Simulation summary

compound; theory; remark; result
Fm-3m Li2Te(110) on I-42d AgGaTe2(101); r2SCAN+rVV10; -; "ideal work of separation (W_sep) 0.308 J m⁻²; shortest interatomic distance across the interface 2.76 Å; interface dipole barrier -0.500 eV"
tetragonal Zr₅Te₄ (110)/orthorhombic ZnSiN₂ (100) interface; r2SCAN+rVV10; this method failed a lab check: work of separation; ideal work of separation (W_sep) 1.22 J m⁻²
fluorite CaF₂ (111)/palmierite-type Sr₃V₂O₈ (0001) interface, lattice match 2; r2SCAN+rVV10; -; "ideal work of separation (W_sep) 0.604 J m⁻²; shortest interatomic distance across the interface 2.29 Å; interface dipole barrier 1.70 eV"
trigonal TiSe₂ (0001)/antifluorite Na₂Te (111) interface; r2SCAN+rVV10; this method failed a lab check: work of separation; ideal work of separation (W_sep) 0.335 J m⁻²
interface between W (110) and baddeleyite-structured ZrO₂ (−111); r2SCAN+rVV10; this method failed a lab check: a work of adhesion's change between two substrates; "separation work 1.82 J m⁻²; work of adhesion (capped at twice the metal surface energy) 1.82 J m⁻²; contact angle (CA) 122 degrees"
hexagonal ZnO (11-20)/monoclinic HfS₃ (001) interface; r2SCAN+rVV10; -; "ideal work of separation (W_sep) 0.392 J m⁻²; shortest interatomic distance across the interface 2.68 Å; interface dipole barrier 0.821 eV"
fluorite CaF₂ (111)/X₁-La₂SiO₅ (010) interface; r2SCAN+rVV10; -; "ideal work of separation (W_sep) 0.673 J m⁻²; shortest interatomic distance across the interface 2.19 Å; interface dipole barrier -0.0400 eV"
cubic MgS (100)/tetragonal SrWO₄ (001) interface; r2SCAN+rVV10; -; "ideal work of separation (W_sep) 1.15 J m⁻²; shortest interatomic distance across the interface 2.05 Å; interface dipole barrier 0.337 eV"
anti-ThCr2Si2-type Gd₂BiO₂ (001)/cubic CaS (100) interface, lattice match 2; r2SCAN+rVV10; this method failed a lab check: work of separation; ideal work of separation (W_sep) 0.374 J m⁻²
orthorhombic MoO₃ (100)/α-GaGeTe (0001) interface; r2SCAN+rVV10; -; "ideal work of separation (W_sep) 0.234 J m⁻²; shortest interatomic distance across the interface 3.29 Å; interface dipole barrier 1.33 eV"
hexagonal PdTe (10-10)/rhombohedral CdCl₂ (0001) interface; r2SCAN+rVV10; this method failed a lab check: work of separation; ideal work of separation (W_sep) 0.213 J m⁻²
monoclinic ZrS₃ (001)/cubic Y₂Ti₂O₇ (110) interface; r2SCAN+rVV10; -; "ideal work of separation (W_sep) 0.343 J m⁻²; shortest interatomic distance across the interface 2.86 Å; interface dipole barrier -0.364 eV"